Simulation summary

Calculations on the second intermediate in the aqueous cleavage of the B-O bond of B(OH)2-OSi(OH)3 (a cluster model of borosilicate glass) by H3PO4 (4 further explicit waters, etchant at 1 mol/L, associative path; at this point: adduct) with ωB97M-V/SMD//B3LYP-D4 yield a B-O Wiberg bond order (bond to the leaving group) of 0.54, an intrinsic atomic orbital charge on the central B of 0.90 e and an intrinsic atomic orbital charge on the leaving O of -0.78 e.
Calculations on the second transition state in the aqueous cleavage of the B-O bond of BF2-OSi(OH)3 (a cluster model of borosilicate glass) by OH⁻ with N(CH3)4⁺ (3 further explicit waters, etchant at 1 mol/L, its parts already together, associative path; at this point: 3 H transfers) with ωB97M-V/SMD//B3LYP-D4 yield a B-O Wiberg bond order (bond to the leaving group) of 0.55, an intrinsic atomic orbital charge on the central B of 0.95 e and an intrinsic atomic orbital charge on the leaving O of -0.85 e.